HSE06 (partly with r2SCAN force constants) + T-matrix and Boltzmann transport run on 4H-carborundum (P6₃mc, #186), tungsten interstitial, 4H phase, neutral defect, orientational average (remark: the same calculation in r2SCAN missed its lab check; from a small supercell, whose images affect the defect strongly) finished: concentration of defects at which the phonon thermal conductivity at 300 K falls by 10% = 7.2e+17 cm^-3, concentration of defects at which the phonon thermal conductivity at 300 K falls by 50% = 1.5e+19 cm^-3